Simulation summary

Task: estimate the r2SCAN+rVV10 result for GeSb₂Se₄ (#160).
Answer: ρ_calc 5.775 g/cc, average nearest-neighbour interatomic distance 2.768 Å, cell parameter a 3.987 Å, lattice parameter c 39.60 Å and mean first-shell distance ⟨R⟩ for the Se site 2.893 Å

Task: estimate the GGA-PBE result for ScYAl2O6 (P4/mmm).
Answer: ρ_calc 4.732 g/cc, average nearest-neighbour interatomic distance 1.984 Å, cell parameter a 3.680 Å, lattice parameter c 7.357 Å and average nearest-neighbor distance at the 12-coordinate Sc site 2.587 Å

Q: What does GGA-PBE give for In2GaAlSb4 (P1)?
A: The ρ_calc is 5.084 g/cc, the average nearest-neighbour interatomic distance is 2.740 Å, the cell parameter a is 7.874 Å, the lattice parameter b is 7.876 Å and the lattice parameter c is 10.16 Å.

Q: What does GGA-PBE give for SrMg2P2 (P-3m1)?
A: The ρ_calc is 2.812 g/cc, the average nearest-neighbour interatomic distance is 2.715 Å, the cell parameter a is 4.312 Å, the lattice parameter c is 7.268 Å and the average nearest-neighbor distance at the 4-coordinate P site is 2.617 Å.

Q: What does GGA-PBEsol give for Hg₂SeTe (#26)?
A: The ρ_calc is 7.942 g/cc, the average nearest-neighbour interatomic distance is 2.706 Å, the cell parameter a is 4.479 Å, the lattice parameter b is 7.730 Å, the lattice parameter c is 7.340 Å and the average nearest-neighbor distance at the 6-coordinate Hg site is 3.275 Å.

Q: What does DFT-LDA give for Cd₂SeTe (#160)?
A: The ρ_calc is 5.938 g/cc, the average nearest-neighbour interatomic distance is 2.653 Å, the cell parameter a is 4.402 Å, the lattice parameter c is 21.57 Å and the d_min(Cd–any atom) is 2.605 Å.

Q: What does GGA-PBEsol give for ZnCoO₂ (#166) (initial structure: C2/m)?
A: The ρ_calc is 6.902 g/cc, the average nearest-neighbour interatomic distance is 2.110 Å, the cell parameter a is 2.931 Å, the lattice parameter c is 15.17 Å and the d_min(Co–any atom) is 2.115 Å.

Q: What does GGA-PBE give for PrLa₃O₄Cl₄ (#107)?
A: The ρ_calc is 5.380 g/cc, the average nearest-neighbour interatomic distance is 2.638 Å, the cell parameter a is 5.816 Å, the lattice parameter c is 13.93 Å and the average nearest-neighbor distance at the 4-coordinate Pr site is 2.345 Å.